Calculated properties

Formula; Case; Functional; Remark; Result
α-Ga2O3 (R-3c) with 1.56 at.% of the Ga sublattice occupied by Ti (6.5×10^20 cm^-3); periodic array of neutral dopants, at the undoped r2SCAN lattice, site symmetry 1, no spin-orbit coupling; r²SCAN; "the same calculation in HSE06 missed its lab check; another form is close in energy, and other methods may prefer it; dopant states pin the Fermi level, so the carrier count is an estimate"; Fermi level position above the VBM 3.821 eV
heavily bromine-doped ZnTe (F-43m, 1.1×10²¹ dopant atoms/cm³ on 6.25% of the tellurium sites); periodic array of neutral dopants, at the undoped r2SCAN+rVV10 lattice, no spin-orbit coupling; TASK on r2SCAN geometries; "the same calculation in HSE06 missed its lab check; the band is ill-defined at some k-points; the Fermi level is uncertain; the sampled k-points may miss some valleys"; "Fermi level position above the VBM 3.094 eV; increase in the optical gap ΔE_g,opt 0.567 eV"
bromine-doped c-ZnS (F-43m) (Br on 6.25% of S sites, 1.6×10²¹ Br atoms per cm³); periodic array of neutral dopants, at the undoped r2SCAN lattice, no spin-orbit coupling; HSE06 on r2SCAN geometries; "this method missed its lab check; the Fermi level is uncertain; the sampled k-points may miss some valleys"; "Fermi level position above the VBM 4.473 eV; increase in the optical gap ΔE_g,opt 1.266 eV"
substitutionally H-doped Zn2SnO4 (P4122) (3.12% of O sites, 1.5×10²¹ cm⁻³); periodic array of neutral dopants, site beside 3 Zn and 1 Sn, at the undoped r2SCAN lattice, site symmetry 1, no spin-orbit coupling; HSE06 on r2SCAN geometries; "this method missed its lab check; the Fermi level is uncertain"; "Fermi level position above the VBM 4.484 eV; increase in the optical gap ΔE_g,opt 1.257 eV"
R3m-phase InGaZnO4 doped on the Zn site at Sc/(Sc + Zn) = 11.1 at.% (1.4×10²¹ Sc atoms/cm³); crystal with Ga and Zn in separate layers, periodic array of neutral dopants, at the undoped r2SCAN lattice, no spin-orbit coupling; TASK on r2SCAN geometries; the same calculation in HSE06 missed its lab check; "Fermi level position above the VBM 4.051 eV; increase in the optical gap ΔE_g,opt 1.396 eV; electron optical effective mass 0.481 m0; unscreened plasma frequency 1.98 eV"
rutile GeO2:Cl (P42/mnm) with Cl_O on 3.12% of O sites, 2.2×10²¹ cm⁻³; periodic array of neutral dopants, at the undoped r2SCAN lattice, no spin-orbit coupling; HSE06 on r2SCAN geometries; this method missed its lab check; "Fermi level position above the VBM 5.062 eV; increase in the optical gap ΔE_g,opt 1.645 eV; electron optical effective mass 0.554 m0; unscreened plasma frequency 2.36 eV"
Sn-substituted AlAs (F-43m, 3.12% Sn occupancy on the Al site, 6.8×10²⁰ cm⁻³); periodic array of neutral dopants, at the undoped r2SCAN lattice, no spin-orbit coupling; TASK on r2SCAN geometries; "the same calculation in HSE06 missed its lab check; dopant states pin the Fermi level, so the carrier count is an estimate"; Fermi level position above the VBM 2.523 eV
heavily B-doped ZnO (P6₃mc) at a doping level of 5.9×10²⁰ cm⁻³ (1.39% of Zn replaced); periodic array of neutral dopants, at the undoped r2SCAN lattice, no spin-orbit coupling; TASK on r2SCAN geometries; the same calculation in HSE06 missed its lab check; "Fermi level position above the VBM 2.812 eV; increase in the optical gap ΔE_g,opt 0.838 eV; electron optical effective mass 0.400 m0; unscreened plasma frequency 1.42 eV"
Si-substituted BP (F-43m, 1.56% Si occupancy on the B site, 6.7×10²⁰ cm⁻³); periodic array of neutral dopants, at the undoped r2SCAN lattice, no spin-orbit coupling; LAK on r2SCAN geometries; the same calculation in HSE06 missed its lab check; "Fermi level position above the VBM 1.901 eV; electron optical effective mass 0.383 m0; unscreened plasma frequency 1.55 eV"
F_O-doped TiO2 anatase (I41/amd) at 1.56% O-site occupancy (9.1×10^20 cm^-3); periodic array of neutral dopants, at the undoped r2SCAN lattice, no spin-orbit coupling; r²SCAN; the same calculation in HSE06 missed its lab check; "Fermi level position above the VBM 2.933 eV; electron optical effective mass 0.901 m0; unscreened plasma frequency 1.18 eV"
Br-substituted CdTe (F-43m, 6.25% Br occupancy on the Te site, 9.0×10²⁰ cm⁻³); periodic array of neutral dopants, at the undoped r2SCAN+rVV10 lattice, no spin-orbit coupling; r²SCAN; "the same calculation in HSE06 missed its lab check; the Fermi level is uncertain; the sampled k-points may miss some valleys"; "Fermi level position above the VBM 2.247 eV; increase in the optical gap ΔE_g,opt 1.174 eV"
AlAs (F-43m) with S on 6.25% of the As sites (1.4×10²¹ cm⁻³); periodic array of neutral dopants, at the undoped r2SCAN lattice, no spin-orbit coupling; LAK on r2SCAN geometries; the same calculation in HSE06 missed its lab check; "Fermi level position above the VBM 2.652 eV; electron optical effective mass 0.462 m0; unscreened plasma frequency 2.02 eV"
Zn2SnO4 (P4122) with Ti on 6.25% of the Zn sites (1.5×10²¹ cm⁻³); periodic array of neutral dopants, site beside 6 O, at the undoped r2SCAN lattice, site symmetry 2, no spin-orbit coupling; LAK on r2SCAN geometries; "the same calculation in HSE06 missed its lab check; the Fermi level is uncertain"; "Fermi level position above the VBM 3.682 eV; increase in the optical gap ΔE_g,opt 1.414 eV"
ZnO (P63mc) with Mo on 1.39% of the Zn sites (5.9×10²⁰ cm⁻³); periodic array of neutral dopants, at the undoped r2SCAN lattice, site symmetry 3m, no spin-orbit coupling; LAK on r2SCAN geometries; "the same calculation in HSE06 missed its lab check; the Fermi level is uncertain"; "Fermi level position above the VBM 2.618 eV; increase in the optical gap ΔE_g,opt 1.291 eV"
Si3Ge (P-4m2) doped with antimony to 1.9×10²⁰ cm⁻³ (1.56% of the germanium sites); ordered alloy, periodic array of neutral dopants, at the undoped r2SCAN lattice, no spin-orbit coupling; r²SCAN; "the same calculation in HSE06 missed its lab check; the sampled k-points may miss some valleys"; "Fermi level position above the VBM 0.758 eV; electron optical effective mass 0.450 m0; unscreened plasma frequency 0.760 eV"
R3m-phase InGaZnO4 doped on the Zn site at La/(La + Zn) = 11.1 at.% (1.4×10²¹ La atoms/cm³); crystal with Ga and Zn in separate layers, periodic array of neutral dopants, at the undoped r2SCAN lattice, no spin-orbit coupling; HSE06 on r2SCAN geometries; this method missed its lab check; "Fermi level position above the VBM 4.392 eV; increase in the optical gap ΔE_g,opt 1.409 eV; electron optical effective mass 0.448 m0; unscreened plasma frequency 2.05 eV"